Calculated properties

r2SCAN fit to orders, Monte Carlo predicts that triclinic SrLa$_7$Cr$_4$Ru$_4$O$_{24}$ [P1, triclinic] (transition: Curie) has a Curie temperature T$_C$ by total-energy mapping of 245 K.